- Hf2 Ir9 Ti1 [P-3m1]: rSCAN (remark: doubtful: it includes the strain energy of another functional's geometry) formation energy -0.85 eV per atom
- Cd1 Cu1 Si1 [F-43m]: SevenNet-l3i5 (machine-learned potential) formation energy 0.27 eV per atom